DFT results

* NH2NH on the (321) surface of molybdenum precovered with 1.2 C6H6 species per nm², cell cross-section 1.67 nm^2: rev-vdW-DF2 shortest bond from adsorbate N to surface Mo 2.15 Å, longest N-H bond length within the adsorbate 1.03 Å, N-N bond length within the adsorbate 1.44 Å